Simulation summary

H-covered Si(001)-2×1, reaction BCl3(g) + H* → BCl2* + HCl(g) (exchange with a surface group; the two bonds swap partners) at a surface Si atom, 2.36 nm² cell / r²SCAN+rVV10 (remark: not checked against measurements) / pre-reaction adsorption energy, negative when bound: -0.26 eV / energy change on going from the separated reactants to the separated products: 0.59 eV / energy of reaction from isolated reactants to adsorbed products, before any product desorbs: 0.40 eV / product desorption energy: 0.18 eV